First-principles data

1. F_Ti defect 1.3 Å beneath the Al-terminated (110) surface of Al3Ti, optimized geometry has F off its nominal site: RPBE on rescaled rev-vdW-DF2 geometries (remark: the same calculation in rev-vdW-DF2 missed its lab check on pure metals; metastable, as the impurity lies lower away from the site) F-for-Ti substitutional energy with μ(F) = E(HF, gas) − ½E(H2, gas) and μ(Ti) = E(solid Ti) per atom 1.29 eV, segregation energy relative to the equivalent site 4.0 Å below the surface (negative if this site is favored) -0.66 eV
2. Ga_Mo defect at a depth of 0.1 Å in Mo/Si-terminated tetragonal MoSi2(110): RPBE on rescaled rev-vdW-DF2 geometries (remark: the same calculation in rev-vdW-DF2 missed its lab check on pure metals) ΔE for host + GaH3(g) → host with Ga in place of one Mo + 3/2 H2(g) + Mo(s) -0.02 eV, segregation energy relative to the equivalent site 4.6 Å below the surface (negative if this site is favored) -2.96 eV
3. one P-for-Al substitution 5.7 Å deep in NiAl(100) with Al termination: BEEF-vdW on rescaled rev-vdW-DF2 geometries (remark: the same calculation in rev-vdW-DF2 missed its lab check on pure metals; the clean slab may be magnetic; run without spin, though it may be magnetic) ΔE for host + PH3(g) → host with P in place of one Al + 3/2 H2(g) + Al(s) 1.09 eV
4. substitutional Sn at the Si site 4.9 Å below the Ni/Si-terminated NiSi(111) surface, cell edges b₀ < a₀ < c₀: BEEF-vdW on rescaled rev-vdW-DF2 geometries (remark: the same calculation in rev-vdW-DF2 missed its lab check on pure metals) substitutional defect formation energy with chemical potentials from solid α-Sn and solid Si 1.24 eV
5. one zinc atom incorporated on the silicon sublattice in the outermost plane of the silicon-terminated (011) face of PtSi, cell edges b₀ < a₀ < c₀: RPBE on rescaled rev-vdW-DF2 geometries (remark: the same calculation in rev-vdW-DF2 missed its lab check on pure metals) substitution energy of Zn for Si relative to bulk Zn and bulk Si -0.19 eV, segregation energy relative to the equivalent site 5.1 Å below the surface (negative if this site is favored) -0.12 eV
6. Cu in place of one Si atom 3.2 Å below the Si-terminated Mo3Si(110) surface: BEEF-vdW on rescaled rev-vdW-DF2 geometries (remark: the same calculation in rev-vdW-DF2 missed its lab check on pure metals) substitution energy of Cu for Si relative to bulk Cu and bulk Si 1.49 eV
7. As substituting for one Si atom in the topmost atomic layer of Si-terminated C54 TiSi2(111), lattice parameters a < b < c: BEEF-vdW on rescaled rev-vdW-DF2 geometries (remark: the same calculation in rev-vdW-DF2 missed its lab check on pure metals; the clean surface is partly reconstructed) ΔE for host + AsH3(g) → host with As in place of one Si + 3/2 H2(g) + Si(s) -1.34 eV, segregation energy relative to the equivalent site 4.4 Å below the surface (negative if this site is favored) -0.86 eV
8. one I-for-Si substitution 4.5 Å deep in IrSi(011) with Si termination, cell edges b₀ < a₀ < c₀: rev-vdW-DF2 (remark: this method missed its lab check on pure metals; a whole plane shifted sideways, so it may depend on the slab's size) I-for-Si substitutional energy with μ(I) = E(HI, gas) − ½E(H2, gas) and μ(Si) = E(solid Si) per atom 3.25 eV
9. Ni2Si(100) (δ phase, Ni termination) with Ru on one top-plane Ni site, cell edges b₀ < a₀ < c₀: rev-vdW-DF2 (remark: this method missed its lab check on pure metals; the clean slab may be magnetic) substitution energy ΔE_sub (Ru source: solid Ru, Ni sink: bulk ferromagnetic Ni) 0.84 eV
10. B in place of one N atom in the top plane of the TiN(100) surface: BEEF-vdW on rescaled rev-vdW-DF2 geometries (remark: the same calculation in rev-vdW-DF2 missed its lab check on pure metals) substitution energy (B taken from gaseous BH3 minus 3/2 H2, N returned to gaseous NH3 minus 3/2 H2) 0.71 eV, segregation energy relative to the equivalent site 4.3 Å below the surface (negative if this site is favored) 0.12 eV
11. S substituting for one Ir atom 4.6 Å beneath the stepped Ir(211) surface: r2SCAN+rVV10 on rescaled rev-vdW-DF2 geometries (remark: the same calculation in rev-vdW-DF2 missed its lab check on pure metals) substitution energy of S for Ir (S referenced to gas-phase H2S minus H2, Ir to solid Ir) 2.71 eV
12. P in place of one Ru atom in the top plane of the Ru(10-10) surface: BEEF-vdW on rescaled rev-vdW-DF2 geometries (remark: the same calculation in rev-vdW-DF2 missed its lab check on pure metals) ΔE for host + PH3(g) → host with P in place of one Ru + 3/2 H2(g) + Ru(s) -2.11 eV, segregation energy relative to the equivalent site 4.6 Å below the surface (negative if this site is favored) -2.51 eV
13. Cu(100) with one Cu atom 1.8 Å below the surface replaced by Cl: RPBE on rescaled rev-vdW-DF2 geometries (remark: the same calculation in rev-vdW-DF2 missed its lab check on pure metals; metastable, as the impurity lies over 1 eV lower away from the site) Cl-for-Cu substitutional energy with μ(Cl) = E(HCl, gas) − ½E(H2, gas) and μ(Cu) = E(solid Cu) per atom 2.69 eV, segregation energy relative to the equivalent site 5.4 Å below the surface (negative if this site is favored) 0.10 eV
14. Mo(100) with one Mo atom 4.6 Å below the surface replaced by Ru: rev-vdW-DF2 (remark: this method missed its lab check on pure metals) substitution energy of Ru for Mo relative to bulk Ru and bulk Mo 0.40 eV
15. Rh(111) with one Rh atom 4.3 Å below the surface replaced by Br: RPBE on rescaled rev-vdW-DF2 geometries (remark: the same calculation in rev-vdW-DF2 missed its lab check on pure metals) Br-for-Rh substitutional energy with μ(Br) = E(HBr, gas) − ½E(H2, gas) and μ(Rh) = E(solid Rh) per atom 3.67 eV
16. substitutional F at the Ru site 2.1 Å below the Al/Ru-terminated RuAl(110) surface, optimized geometry has F off its nominal site: RPBE on rescaled rev-vdW-DF2 geometries (remark: the same calculation in rev-vdW-DF2 missed its lab check on pure metals) F-for-Ru substitutional energy with μ(F) = E(HF, gas) − ½E(H2, gas) and μ(Ru) = E(solid Ru) per atom 2.25 eV, segregation energy relative to the equivalent site 4.2 Å below the surface (negative if this site is favored) -0.51 eV
17. Nb(110) with one Nb atom 2.2 Å below the surface replaced by As: RPBE on rescaled rev-vdW-DF2 geometries (remark: the same calculation in rev-vdW-DF2 missed its lab check on pure metals) ΔE for host + AsH3(g) → host with As in place of one Nb + 3/2 H2(g) + Nb(s) -0.80 eV, segregation energy relative to the equivalent site 4.6 Å below the surface (negative if this site is favored) 0.51 eV
18. Si in place of one Al atom 2.5 Å below the Al/Sc-terminated Al3Sc(111) surface: r2SCAN+rVV10 on rescaled rev-vdW-DF2 geometries (remark: the same calculation in rev-vdW-DF2 missed its lab check on pure metals) substitution energy of Si for Al relative to bulk Si and bulk Al 0.03 eV, segregation energy relative to the equivalent site 4.9 Å below the surface (negative if this site is favored) -0.14 eV
19. W(100) with one W atom 4.6 Å below the surface replaced by O, optimized geometry has O off its nominal site: rev-vdW-DF2 (remark: this method missed its lab check on pure metals) substitution energy of O for W (O referenced to gas-phase H2O minus H2, W to solid W) 3.25 eV
20. single Pt-for-Ti substitution 1.3 Å under the Al-terminated (110) face of γ-phase TiAl, 4-atom cell indexing: RPBE on rescaled rev-vdW-DF2 geometries (remark: the same calculation in rev-vdW-DF2 missed its lab check on pure metals) substitution energy of Pt for Ti relative to bulk Pt and bulk Ti -1.24 eV, segregation energy relative to the equivalent site 4.2 Å below the surface (negative if this site is favored) -0.36 eV
21. Al/Ir-terminated IrAl(110) with one Al atom 4.4 Å below the surface replaced by Hf: RPBE on rescaled rev-vdW-DF2 geometries (remark: the same calculation in rev-vdW-DF2 missed its lab check on pure metals) substitution energy of Hf for Al relative to bulk Hf and bulk Al 0.29 eV
22. substitutional P at the Ti site 5.1 Å below the Si/Ti-terminated Ti5Si3(0001) surface, optimized geometry has P off its nominal site: BEEF-vdW on rescaled rev-vdW-DF2 geometries (remark: the same calculation in rev-vdW-DF2 missed its lab check on pure metals) ΔE for host + PH3(g) → host with P in place of one Ti + 3/2 H2(g) + Ti(s) 1.15 eV
23. one O-for-Si substitution 1.9 Å deep in TaSi2(10-12) with Si termination, optimized geometry has O off its nominal site: BEEF-vdW on rescaled rev-vdW-DF2 geometries (remark: the same calculation in rev-vdW-DF2 missed its lab check on pure metals) substitution energy of O for Si (O referenced to gas-phase H2O minus H2, Si to solid Si) 1.58 eV, segregation energy relative to the equivalent site 4.2 Å below the surface (negative if this site is favored) -1.30 eV
24. Ru in place of one Ni atom 0.7 Å below the Si-terminated NiSi2(111) surface: RPBE on rescaled rev-vdW-DF2 geometries (remark: the same calculation in rev-vdW-DF2 missed its lab check on pure metals) substitution energy ΔE_sub (Ru source: solid Ru, Ni sink: bulk ferromagnetic Ni) -0.18 eV, segregation energy relative to the equivalent site 3.8 Å below the surface (negative if this site is favored) 0.20 eV